With r2SCAN, we obtain for an ordered substitutional alloy with Bi occupying 1/16 of the Si sites in elemental silicon in #227 (neutral Si15Bi cell of symmetry F-43m) a lattice constant a_avg expressed for the parent unit cell of 5.520 Å and a ΔV per Bi atom vs. the undoped host of 14.5 Å³.
With r2SCAN, we obtain for an ordered alloy with As on 1 of 8 N sites in AlN in P63mc (wurtzite structure, neutral Al8N7As cell of symmetry P3m1) a lattice constant a_avg expressed for the parent unit cell of 3.222 Å, a mean c lattice constant per host cell of 5.145 Å and a ΔV per As atom vs. the undoped host of 18.8 Å³.